First-principles data

Q: What does DFT-r2SCAN give for Ba3MoO6 in C2/m, #12 (+1.5% equibiaxial strain in (001))?
A: The longest O–X distance (X = first-shell neighbor) is 1.936 Å and the lattice strain perpendicular to the (001) planes is -1.845 %.

Task: estimate the DFT-r2SCAN result for m-zirconia (at 15 gigapascals).
Answer: longest O–X distance (X = first-shell neighbor) 2.221 Å and change in cell volume -9.173 %

Q: What does DFT-r2SCAN give for HfO2 (hafnium oxide) in Pmn21, #31?
A: The longest O–X distance (X = first-shell neighbor) is 2.286 Å.

Task: estimate the r2SCAN+D3(BJ) result for orthorhombic CuGeO3 in Pmma (-1.5% uniaxial strain along [010]) (remark: not the ground state).
Answer: longest O–X distance (X = first-shell neighbor) 1.924 Å and mean transverse normal strain 0.515 %

Task: estimate the DFT-r2SCAN result for HfZr2TiO8 in Pm, #6 (+1% equibiaxial strain in (001)).
Answer: longest O–X distance (X = first-shell neighbor) 2.159 Å and lattice strain perpendicular to the (001) planes -1.576 %

Task: estimate the DFT-r2SCAN result for SrZrO3 in Pnma (+1% biaxial strain in the (001) plane).
Answer: longest O–X distance (X = first-shell neighbor) 2.116 Å and lattice strain perpendicular to the (001) planes -0.797 %

Task: estimate the r2SCAN+D3(BJ) result for CN2OS2 in P212121, #19 (at 2 gigapascals).
Answer: longest O–X distance (X = first-shell neighbor) 1.466 Å and change in cell volume -11.74 %

Q: What does r2SCAN+D3(BJ) give for C4O6 in P21/c (at 4 GPa)?
A: The longest O–X distance (X = first-shell neighbor) is 1.382 Å and the change in cell volume is -14.18 %.

Q: What does DFT-HSE06 give for Bi4Se3O4 in Amm2?
A: The longest O–X distance (X = first-shell neighbor) is 2.465 Å.

Task: estimate the DFT-HSE06 result for Sr2SnO4 (strontium orthostannate) in Cmce, #64 (-1% equibiaxial strain in (100)).
Answer: longest O–X distance (X = first-shell neighbor) 2.048 Å and lattice strain perpendicular to the (100) planes 0.806 %

Task: estimate the DFT-r2SCAN result for PbBiO2F in P21/m, #11 (ε_[001] = +0.75%, uniaxial).
Answer: longest O–X distance (X = first-shell neighbor) 2.455 Å

Task: estimate the DFT-r2SCAN result for Ca2CuO3 (dicalcium cuprate) in Immm, #71 (ε_[001] = +1%, uniaxial).
Answer: longest O–X distance (X = first-shell neighbor) 1.953 Å and mean transverse normal strain -0.291 %

Task: estimate the DFT-r2SCAN result for Ca2InSbO6 in C2/m, #12 (+0.8% equibiaxial strain in (100)).
Answer: longest O–X distance (X = first-shell neighbor) 2.437 Å and lattice strain perpendicular to the (100) planes -0.614 %

Task: estimate the DFT-r2SCAN result for Ta2O5 (tantalum pentoxide) in Pmmn, #59 (+3% equibiaxial strain in (001)).
Answer: longest O–X distance (X = first-shell neighbor) 2.271 Å and lattice strain perpendicular to the (001) planes -0.777 %

Task: estimate the DFT-HSE06 result for SnSe2O6 in P21/c, #14 (-1.2% equibiaxial strain in (100)).
Answer: longest O–X distance (X = first-shell neighbor) 1.703 Å and lattice strain perpendicular to the (100) planes 0.809 %

Q: What does DFT-r2SCAN give for Al2ZrO5 in Cmcm (-1% biaxial strain in the (001) plane)?
A: The longest O–X distance (X = first-shell neighbor) is 2.279 Å and the lattice strain perpendicular to the (001) planes is 1.176 %.

Task: estimate the DFT-r2SCAN result for Na3LiSr2O4 in Cm, #8 (+1% equibiaxial strain in (100)).
Answer: longest O–X distance (X = first-shell neighbor) 2.644 Å and lattice strain perpendicular to the (100) planes -0.978 %

Task: estimate the DFT-HSE06 result for Ba2LaRuO6 in P-1, #2 (at 8 gigapascals) (remark: not the ground state).
Answer: longest O–X distance (X = first-shell neighbor) 1.926 Å and change in cell volume -5.193 %

Q: What does DFT-r2SCAN give for CaAl2O4 (monocalcium aluminate) in P21/m, #11 (ε_[100] = +1.2%, uniaxial)?
A: The longest O–X distance (X = first-shell neighbor) is 2.008 Å and the mean transverse normal strain is -0.199 %.

Q: What does DFT-r2SCAN give for Hf3CO2 in Immm, #71 (-1% equibiaxial strain in (001))?
A: The longest O–X distance (X = first-shell neighbor) is 2.424 Å and the lattice strain perpendicular to the (001) planes is 1.120 %.

Q: What does DFT-HSE06 give for Lu3CuO6 in P-1 (+2% uniaxial strain along [100])?
A: The longest O–X distance (X = first-shell neighbor) is 2.252 Å and the mean transverse normal strain is -0.625 %.

Task: estimate the DFT-HSE06 result for GaTaO4 (gallium tantalate) in Cmmm, #65 (ε_[010] = +2%, uniaxial).
Answer: longest O–X distance (X = first-shell neighbor) 2.116 Å and mean transverse normal strain -0.277 %

Q: What does DFT-HSE06 give for M-YTaO4 in C2/c (+3% uniaxial strain along [100])?
A: The longest O–X distance (X = first-shell neighbor) is 1.919 Å and the mean transverse normal strain is -0.955 %.

Q: What does DFT-r2SCAN give for Ca3CdO4 in Pmmm, #47 (-1.5% equibiaxial strain in (001))?
A: The longest O–X distance (X = first-shell neighbor) is 2.394 Å and the lattice strain perpendicular to the (001) planes is 1.052 %.

Q: What does DFT-r2SCAN give for CuNbO3 in C2/m (-1.5% biaxial strain in the (100) plane)?
A: The longest O–X distance (X = first-shell neighbor) is 2.047 Å and the lattice strain perpendicular to the (100) planes is 0.544 %.

Task: estimate the DFT-r2SCAN result for BiPO4 (bismuth phosphate) in Cmcm, #63 (at 4 gigapascals).
Answer: longest O–X distance (X = first-shell neighbor) 1.544 Å and change in cell volume -4.218 %

Q: What does DFT-HSE06 give for Sr2HfO4 in Pbam (-3% biaxial strain in the (001) plane)?
A: The longest O–X distance (X = first-shell neighbor) is 2.166 Å and the lattice strain perpendicular to the (001) planes is 1.792 %.

Q: What does r2SCAN+D3(BJ) give for dehydroxylated pyrophyllite (Al2Si4O11) in P-1, #2 (+1.5% equibiaxial strain in (001))?
A: The longest O–X distance (X = first-shell neighbor) is 1.956 Å and the lattice strain perpendicular to the (001) planes is -0.209 %.

Task: estimate the DFT-HSE06 result for orthorhombic tridymite (silica) in C2221, #20 (at 3 gigapascals).
Answer: longest O–X distance (X = first-shell neighbor) 1.612 Å and change in cell volume -11.88 %

Task: estimate the DFT-r2SCAN result for beta-silver aluminate (-3.6% equibiaxial strain in (001)).
Answer: longest O–X distance (X = first-shell neighbor) 1.754 Å and lattice strain perpendicular to the (001) planes 3.382 %

Task: estimate the DFT-r2SCAN result for CaCdAl8O14 in C2, #5 (ε_[010] = -0.75%, uniaxial).
Answer: longest O–X distance (X = first-shell neighbor) 1.801 Å

Q: What does r2SCAN+rVV10 give for Sn3O4 (tritin tetroxide) in P21/c, #14 (ε_[001] = +2%, uniaxial)?
A: The longest O–X distance (X = first-shell neighbor) is 2.114 Å and the mean transverse normal strain is -0.796 %.